Simulation summary

crystal	space group	functional	theoretical maximum bandgap in the neighbourhood of the Fermi energy [eV]	theoretical highest occupied to lowest unoccupied eigenvalue gap [eV]	experiment
fluorite-type strontium dichloride	Fm-3m	HSE06@PBE	6.545	6.545	band gap = 7.5 eV